DFT-r2SCAN gives CaZn3Al4 [P4/mmm] a Ca 3d PDOS at E_F (states/eV/Ca atom) of 0.30, a Zn 3d PDOS at E_F (states/eV/Zn atom) of 0.011 and an Al 3p PDOS at E_F (states/eV/Al atom) of 0.29.
DFT-r2SCAN gives ScCu4Zn2Al [R-3m] an Al 3p PDOS per atom integrated over occupied states of 3.0 and a mean energy of the filled aluminum 3p states measured from the Fermi level of -4.17 eV.
DFT-r2SCAN gives AmZnSbO [P4/nmm] an absolute value of the spin moment μ_S at the Am site (SOC included) of 5.40 μB and a net spin moment with SOC of 6.08 μB per formula unit.
r2SCAN + spin-orbit coupling predicts that SeBr3Cl [Pmn21] has a r2SCAN gap with SOC of 1.61 eV.
r2SCAN+rVV10 gives Au3Sn2Bi3 [Cmcm] an unscreened intraband plasma energy of 4.72 eV, a minimum unscreened plasma energy over polarizations of 3.52 eV, a lowest plasmon excitation energy of 11.97 eV, a plasmonic figure of merit −ε′/ε″ at 633 nm of 0.66, an absorptance averaged over the solar spectrum in the opaque limit of 26 % and a T_vis of a 10 nm film of 14 %.
DFT-r2SCAN predicts that Ag3AuIn3O8 [P-1] has an elastic stiffness constant C45 of 0.4 GPa, an elastic stiffness constant C46 of -0.2 GPa and an elastic stiffness constant C56 of 0.0 GPa.
DFT-r2SCAN gives Mg4RhPd2 [Cmmm] a Drude plasma energy ħΩ_p of 4.71 eV, a Fermi-surface rms average of v_F of 6.47 ×10⁵ m/s, an electrical resistivity times electron MFP of 15.5 ×10⁻¹⁶ Ω m², a plasma frequency along the direction where it is lowest of 4.57 eV, a largest intraband plasma frequency of 4.81 eV and a ρ_0λ along the best axis of 15.1 ×10⁻¹⁶ Ω m².
r2SCAN+rVV10 shifted to the HSE06 gap predicts that TeS [P1] has a principal refractive index at 589 nm approximately along b* of 4.16, a principal refractive index at 589 nm (11° from a) of 4.40 and a n (λ = 589 nm, E at 12° to c) of 5.14.
r2SCAN+rVV10 predicts that C22H24N2NiO8 [P-1] has a zz component of the N electric-field-gradient tensor in its principal axis system of -7.00 ×10²¹ V/m², an electric field gradient asymmetry η at the nitrogen nucleus of 0.22, a magnitude of e²qQ/h at the N site of 3.46 MHz, a frequency of the uppermost N NQR line of 2.79 MHz, a zz component of the Ni electric-field-gradient tensor in its principal axis system of -2.46 ×10²¹ V/m² and an electric field gradient asymmetry η at the nickel nucleus of 0.89.
DFT-r2SCAN predicts that K2PbP2O7 [P-1] has an energy above the hull (EAH) of 0.0 meV per atom, an E_coh of 4.93 eV per atom, a mass per unit volume of 4.25 g/cc and a SOC-corrected formation energy of -2.307 eV per atom.
DFT-r2SCAN gives Zr2RuAu [P4/mmm] a Zr 4d PDOS at E_F (states/eV/Zr atom) of 1.00, a Ru 4d PDOS at E_F (states/eV/Ru atom) of 0.41 and an Au 5d PDOS at E_F (states/eV/Au atom) of 0.14.
DFT-r2SCAN gives CaIrGa4 [Cmcm] a Ca 3d PDOS at E_F (states/eV/Ca atom) of 0.30, an Ir 5d PDOS at E_F (states/eV/Ir atom) of 0.39, a Ga 4s PDOS at E_F (states/eV/Ga atom) of 0.047 and a Ga 4p PDOS at E_F (states/eV/Ga atom) of 0.29.